Computed values

According to rev-vdW-DF2, NbWTe4 [P-6m2] (uniaxially strained by +1% along [1-100], zero transverse strain) has a density of states within about 0.2 eV of the Fermi energy of 0.577 states/eV per atom, an E(ε) − E(0) of 0.778 meV/atom and a uniaxial stress σ (positive in tension) of 1.117 GPa.
At the LAK level, ordered Sn0.5Ge0.5 [P63/mmc] shows a density of states within about 0.2 eV of the Fermi energy of 0.501 states/eV per atom and a mean carrier speed at the Fermi energy of 11.10 10⁵ m/s.
According to PBE, ordered Sn0.6Ge0.4 [P4/mbm] (uniaxial strain ε = +0.5% along [110]) has a density of states within about 0.2 eV of the Fermi energy of 0.492 states/eV per atom.
At the PBE+D3(BJ) level, Si2Bi2O [I4/mmm] (1 GPa) shows a density of states within about 0.2 eV of the Fermi energy of 0.361 states/eV per atom.
As measured, Cs (Im-3m) has a shear modulus of 0.64 GPa, a Young's modulus of 1.72 GPa (bcc), a C11 of 2.47 GPa (bcc, single crystal, 78 K) and a C12 of 2.16 GPa (bcc, C' extrapolated to 4.2 K from 63-78 K data). According to r2SCAN, Cs [Im-3m] has a density of states within about 0.2 eV of the Fermi energy of 1.169 states/eV per atom, a mean carrier speed at the Fermi energy of 6.164 10⁵ m/s, a modulus of rigidity (Hill average) of 0.66 GPa, a Hill Young's modulus E_H of 1.76 GPa, a c11 of 2.17 GPa and a c12 of 1.68 GPa.
According to revTPSS, Cu2ScPd [P4/mmm] has a density of states within about 0.2 eV of the Fermi energy of 0.818 states/eV per atom and a mean carrier speed at the Fermi energy of 3.155 10⁵ m/s.
According to revPBE, CuGeSb2Se5 [P3m1] has a density of states within about 0.2 eV of the Fermi energy of 0.458 states/eV per atom.
According to r2SCAN, Nb2AlC MAX phase (3 GPa) has a density of states within about 0.2 eV of the Fermi energy of 0.356 states/eV per atom.
According to WC, a two-dimensional (2D) nanosheet of FeBr2 (at the lattice parameters of FeCl2) has a density of states within about 0.2 eV of the Fermi energy of 0.698 states/eV per atom, a spin polarization near the Fermi level of -99.99 % and a largest on-site spin moment of 3.491 μ_B.
According to r2SCAN+D3(BJ)-ATM, LiHgB2C2 [P-3m1] has a density of states within about 0.2 eV of the Fermi energy of 0.222 states/eV per atom.
According to LDA (VWN), FePtPdNi [Pmmm] has a density of states within about 0.2 eV of the Fermi energy of 0.937 states/eV per atom, a mean carrier speed at the Fermi energy of 2.824 10⁵ m/s, a spin polarization near the Fermi level of -58.03 % and a largest on-site spin moment of 3.137 μ_B.
At the PBEsol level, a two-dimensional (2D) nanosheet of HfSnSe2Te2 shows a density of states within about 0.2 eV of the Fermi energy of 0.188 states/eV per atom.
According to PBE, TaNbCN [Pmm2] has a density of states within about 0.2 eV of the Fermi energy of 0.529 states/eV per atom.
According to PBE, NbWCN [P3m1] has a density of states within about 0.2 eV of the Fermi energy of 0.137 states/eV per atom.
According to PBE, FeNi5 [P-3m1] has a density of states within about 0.2 eV of the Fermi energy of 1.375 states/eV per atom, a spin polarization near the Fermi level of -74.63 % and a largest on-site spin moment of 2.521 μ_B.
At the PBEsol level, Ba2TiVS6 [P-3m1] (-2% biaxial strain in the (0001) plane) (remark: doubtful) shows a density of states within about 0.2 eV of the Fermi energy of 0.357 states/eV per atom and a spin polarization near the Fermi level of 52.22 %.